Simulation summary

Formula, Case, Theory, Remark, Result
"In-Ga-Zn oxide (amorphous, 1:2:1 metal atomic ratio)", "O vacancy holding one H (charge 0; as H on metal; the missing O was bonded to 2 In, 1 Ga and 1 Zn; nearest metals In at 1.7 Å, Zn at 1.9 Å, Ga at 2.5 Å, In at 2.7 Å and Zn at 3.9 Å)", r²SCAN, not checked against measurements; a learned potential made the glass; this form is never the stable one in HSE06, "root-mean-square width of the entire electron spin resonance spectrum arising from indium, gallium and hydrogen hyperfine interactions 303.3 mT; rms width of the whole ESR spectrum from In, Ga and H hyperfine coupling with the dominant nucleus omitted 23.7 mT; spin PR (fraction of the ~170-atom supercell) 0.056"
InGaZnO₄ (space group R3m) doped with 3.1×10²¹ cm⁻³ Ti on 25% of the In sites, "host crystal with unmixed Ga and Zn layers at its undoped r2SCAN lattice constants, regularly spaced neutral dopants, without spin-orbit effects", r²SCAN, "the same calculation in HSE06 missed its lab check; dopant states pin the Fermi level, so the carrier count is an estimate", "optical band gap widening of the undoped host with the same number of electrons in the rigid-band model 0.821 eV; optical effective mass for the same electron doping modeled by a rigid Fermi-level shift in the undoped host 0.359 m0; unscreened plasma frequency ħω_p (rigid-band model of the undoped host, same electron density) 1.42 eV"
reaction CClBr₂(g) + e⁻ → CBr₂⁺(g) + Cl(g) + 2e⁻, -, ωB97M-V//ωB97X-D3(BJ), not checked against measurements, reaction threshold energy from thermochemistry at 0 K 11.77 eV
amorphous SiO2 on amorphous InGaZnO4 (model 2), Ga atom (bonded to 4 O at 1.78 to 1.88 Å; 2.3 Å into the amorphous InGaZnO4 from the interface) in a stack, PBEsol ΔSCF on HSE06 geometries, atoms' shifts narrowly missed their lab check; one small model of the interface, "Ga 2p XPS peak shift towards higher binding energy from the average position inside the amorphous InGaZnO₄ -0.08 eV; Ga 2p binding-energy shift in the initial-state approximation, referenced to the mean line inside the amorphous InGaZnO₄ layer -0.06 eV; final-state term of ΔEB(Ga 2p) relative to the mean line inside the a-InGaZnO₄ -0.02 eV"